Simulation summary

1. (111)-oriented polar orthorhombic HfO2 (space group Pca2_1) between short-circuited (0001)-oriented ruthenium electrodes, 6 cation planes thick, hcp Ru strained to fit the film, abrupt single-domain model, polarization counted from cubic fluorite, polarized from bottom to top, with one O vacancy just under cation plane 3 from the bottom (by its place in the cubic fluorite), on a site that is fourfold in the bulk, one per 45 Å², neutral cell, planes counted from the interface that the polarization points away from: r²SCAN+rVV10 (remark: not checked against measurements) electronic density of states D(E_F) in cation layer 1 0.11 per eV per cation, electronic density of states D(E_F) in cation layer 2 0.068 per eV per cation, electronic density of states D(E_F) in cation layer 3 0.23 per eV per cation, electronic density of states D(E_F) in cation layer 4 0.0065 per eV per cation, electronic density of states D(E_F) in cation layer 5 0.0067 per eV per cation, electronic density of states D(E_F) in cation layer 6 0.14 per eV per cation
2. metal-ferroelectric-metal stack of (111)-oriented Pca2_1 Hf0.5Zr0.5O2 and Pt(111) electrodes at zero bias, 6 cation planes thick, ordered alloy, fcc Pt strained to fit the film, abrupt single-domain model, polarization counted from cubic fluorite, with 1/2 N added for each outermost cation at its top interface, polarized toward the top interface, planes counted from the interface that the polarization points away from: r²SCAN+rVV10 (remark: not checked against measurements; an electrode reconstructed) electronic density of states D(E_F) in cation layer 1 0.030 per eV per cation, electronic density of states D(E_F) in cation layer 2 0.0021 per eV per cation, electronic density of states D(E_F) in cation layer 3 0.00011 per eV per cation, electronic density of states D(E_F) in cation layer 4 8.3e-05 per eV per cation, electronic density of states D(E_F) in cation layer 5 0.0015 per eV per cation, electronic density of states D(E_F) in cation layer 6 0.024 per eV per cation
3. a shorted capacitor of polar (Pca21) Hf0.5Zr0.5O2 (001) between Ti-ended TiN(111) electrodes, 8 cation planes thick, ordered alloy, rock-salt TiN strained to fit the film, abrupt single-domain model, polarization counted from cubic fluorite, with Nb in place of the metal of the electrode's first plane at its top interface, polarized toward the top interface, planes counted from the interface that the polarization points away from: r²SCAN+rVV10 (remark: not checked against measurements) electronic density of states D(E_F) in cation layer 1 0.17 per eV per cation, electronic density of states D(E_F) in cation layer 2 0.0075 per eV per cation, electronic density of states D(E_F) in cation layer 3 0.00079 per eV per cation, electronic density of states D(E_F) in cation layer 4 6.7e-05 per eV per cation, electronic density of states D(E_F) in cation layer 5 3.8e-05 per eV per cation, electronic density of states D(E_F) in cation layer 6 0.00049 per eV per cation
4. a shorted capacitor of wurtzite Al0.67Sc0.33N (0001) between Pt(111) electrodes, 8 cation planes thick, ordered alloy with zigzag chains of the rarer cation, fcc Pt strained to fit the film, abrupt single-domain model, polarized from bottom to top, with one added N atom in the layer of cation plane 5 from the bottom, one per 55 Å², neutral cell, planes counted from the interface that the polarization points away from: r²SCAN+rVV10 (remark: not checked against measurements) electronic density of states D(E_F) in cation layer 1 0.022 per eV per cation, electronic density of states D(E_F) in cation layer 2 0.0027 per eV per cation, electronic density of states D(E_F) in cation layer 3 0.0029 per eV per cation, electronic density of states D(E_F) in cation layer 4 0.013 per eV per cation, electronic density of states D(E_F) in cation layer 5 0.069 per eV per cation, electronic density of states D(E_F) in cation layer 6 0.0094 per eV per cation
5. a shorted capacitor of polar (Pca21) Hf0.5Zr0.5O2 (001) between Ta-ended TaN(111) electrodes, 8 cation planes thick, ordered alloy, rock-salt TaN strained to fit the film, abrupt single-domain model, polarization counted from cubic fluorite, with 1/2 O removed and 1/2 F added for each outermost cation at its top interface, polarized toward the top interface, planes counted from the interface that the polarization points away from: r²SCAN+rVV10 (remark: not checked against measurements; an electrode reconstructed) electronic density of states D(E_F) in cation layer 1 0.17 per eV per cation, electronic density of states D(E_F) in cation layer 2 0.0070 per eV per cation, electronic density of states D(E_F) in cation layer 3 0.00084 per eV per cation, electronic density of states D(E_F) in cation layer 4 8.4e-05 per eV per cation, electronic density of states D(E_F) in cation layer 5 5.3e-05 per eV per cation, electronic density of states D(E_F) in cation layer 6 0.00053 per eV per cation
6. tetragonal-phase (P4mm) KNbO3(001) with LaO-terminated LaNiO3(001) top and bottom contacts shorted together, 17 cation planes thick, ending in NbO2, cubic perovskite LaNiO3 strained to fit the film, started as one domain, polarity named as it started, planes counted from the interface that the polarization points away from: r²SCAN+rVV10 (remark: not checked against measurements; the film split into two opposed domains, so its polarization and field are only means) electronic density of states D(E_F) in cation layer 1 0.50 per eV per cation, electronic density of states D(E_F) in cation layer 2 0.0036 per eV per cation, electronic density of states D(E_F) in cation layer 3 0.13 per eV per cation, electronic density of states D(E_F) in cation layer 4 0.0020 per eV per cation, electronic density of states D(E_F) in cation layer 5 0.16 per eV per cation, electronic density of states D(E_F) in cation layer 6 0.0030 per eV per cation
7. a shorted capacitor of wurtzite Al0.67Sc0.33N (0001) on Al(111) and under Ru(0001), 8 cation planes thick, ordered alloy with zigzag chains of the rarer cation, fcc Al and hcp Ru strained to fit the film, abrupt single-domain model, polarized away from the top interface, planes counted from the interface that the polarization points away from: r²SCAN+rVV10 (remark: not checked against measurements) electronic density of states D(E_F) in cation layer 1 0.030 per eV per cation, electronic density of states D(E_F) in cation layer 2 0.0031 per eV per cation, electronic density of states D(E_F) in cation layer 3 0.00041 per eV per cation, electronic density of states D(E_F) in cation layer 4 6.9e-05 per eV per cation, electronic density of states D(E_F) in cation layer 5 0.00013 per eV per cation, electronic density of states D(E_F) in cation layer 6 0.00055 per eV per cation